DFT results

Compound	Space group	Case	Functional	Remark	Isotropic hyperfine coupling constant of ¹⁷⁷Hf [MHz]	Axial part (A∥ − A_iso)/2 of the ¹⁷⁷Hf hyperfine tensor [MHz]
monoclinic HfO2	P21/c	Ag on Hf's site, charge +2, spin 1/2, about C1 symmetry, nucleus: Hf with 7 O at 2.02 to 2.24 Å, 2.15 Å from the atom with the most spin	DD-PBE0 on HSE06 geometries	the isotropic part lacks core polarization	-18.2	0.57